Simulation summary

| Compound | Case | Theory | Result |
|---|---|---|---|
| reaction of RhCl3 with HI to form RhCl2I and HCl in the gas phase | - | ωB97X-D3(BJ) | interatomic distance R(Rh-I) of the newly created bond in the first product 2.46 Å; Mayer bond index for the Rh-I bond formed in the first product 1.20; Hirshfeld charge of Rh in the first product 0.39 e; r_H–Cl (new bond in product 2) 1.28 Å; Mayer bond order between the newly bonded H and Cl atoms in the second product 0.99 |
| gas-phase ligand-exchange reaction Rh(CH<sub>2</sub>CHCH<sub>2</sub>)<sub>3</sub> + SiH<sub>2</sub>I<sub>2</sub> → Rh(CH<sub>2</sub>CHCH<sub>2</sub>)<sub>2</sub>I + SiH<sub>2</sub>ICH<sub>2</sub>CHCH<sub>2</sub> | - | ωB97X-D3(BJ) | interatomic distance R(Rh-I) of the newly created bond in the first product 2.64 Å; Mayer bond index for the Rh-I bond formed in the first product 0.83; Hirshfeld charge of Rh in the first product 0.30 e; r_Si–C (new bond in product 2) 1.87 Å; Mayer bond order between the newly bonded Si and C atoms in the second product 1.06; q<sub>Hirshfeld</sub>(Si) in product 2 0.29 e |
| gaseous RhI(CO)3⁻ | doublet, anion of: tricarbonyliodorhodium | ωB97X-D3(BJ) | Rh-I internuclear distance 2.729 Å; center-to-ligand d<sub>min</sub>(Rh–C) 1.876 Å; longest Rh–C distance from the central atom to a ligand 1.922 Å; θ<sub>min</sub>(C–Rh–C) 96 °; largest C–Rh–C bond angle 143 °; C-Rh-I bond angle (min.) 94 ° |